Computed values

r2SCAN+rVV10 run on Mn2CuAl (P4/nmm) finished: ΔEf = -0.2 eV atom⁻¹
HSE run on NaBaBi (P-62m) finished: ΔEf = -0.9 eV atom⁻¹
r²SCAN run on half-Heusler ZrPtPb finished: ΔEf = -0.9 eV atom⁻¹
r²SCAN run on ordered Ba0.25Sr0.25Ca0.5 (P4mm) finished: ΔEf = 0.0 eV atom⁻¹
r²SCAN run on La2BrCl2 (C2/m) finished: ΔEf = -2.1 eV atom⁻¹
r²SCAN run on Li3WO3F3 (Cm) finished: ΔEf = -2.8 eV atom⁻¹
r²SCAN run on RbZnScF6 (F-43m) finished: ΔEf = -3.4 eV atom⁻¹
r²SCAN run on La3Pd2Sn3 (Cmcm) finished: ΔEf = -1.0 eV atom⁻¹
r²SCAN run on CrZrS2 (P-3m1) finished: ΔEf = -1.3 eV atom⁻¹
r²SCAN run on HfNiB4 (Cmmm) finished: ΔEf = -0.6 eV atom⁻¹
r²SCAN run on LiLa2OsO6 (R-3) finished: ΔEf = -2.7 eV atom⁻¹
r2SCAN+rVV10 run on SrCaSi2P4 (I-4) finished: ΔEf = -0.8 eV atom⁻¹
GGA-PBE run on LiBaInP2 (C2/m) finished: ΔEf = -0.8 eV atom⁻¹
HSE run on LuAcO3 (Imma) finished: ΔEf = -3.5 eV atom⁻¹
r2SCAN+rVV10 run on Sr(PF6)2 (P-4m2) finished: ΔEf = -3.1 eV atom⁻¹
rev-vdW-DF2 run on SiS (Pnma) finished: ΔEf = -0.3 eV atom⁻¹
r2SCAN+rVV10 run on BaCuVSe4 (Ama2) finished: ΔEf = -1.1 eV atom⁻¹
GGA-PBE run on KMgGeSe3 (Cm) finished: ΔEf = -0.9 eV atom⁻¹
r²SCAN run on BaCoS2 (Pmmn) finished: ΔEf = -1.4 eV atom⁻¹
r²SCAN run on Mn2CoAs2 (Ibam) finished: ΔEf = -0.3 eV atom⁻¹
GGA-PBE run on Ba2Lu2Be2O7 (R-3m) finished: ΔEf = -2.8 eV atom⁻¹
r2SCAN+rVV10 run on Ga4As2O9 (P321) finished: ΔEf = -1.8 eV atom⁻¹
r²SCAN run on PtZnGa (P4/nmm) finished: ΔEf = -0.5 eV atom⁻¹
r2SCAN+rVV10 run on FeVF8 (C2/m) finished: ΔEf = -2.8 eV atom⁻¹
r²SCAN run on AgScS2 (P3m1) finished: ΔEf = -1.4 eV atom⁻¹
r²SCAN run on Li2SrCa3 (P6/mmm) finished: ΔEf = 0.1 eV atom⁻¹
r²SCAN run on CsHgF (Pnma) finished: ΔEf = -1.8 eV atom⁻¹
HSE06+D3 run on KLiPbO2 (C2/m) finished: ΔEf = -1.5 eV atom⁻¹
GGA-PBE run on La2Cu2I (P-6m2) finished: ΔEf = -0.6 eV atom⁻¹
r²SCAN run on La2Zn15Ga2 (R-3m) finished: ΔEf = -0.3 eV atom⁻¹
r²SCAN run on Li2Ca5B2N6 (P2/m) finished: ΔEf = -1.1 eV atom⁻¹
PBE+U run on Sr2La2Fe4O11 (Amm2) finished: ΔEf = -2.5 eV atom⁻¹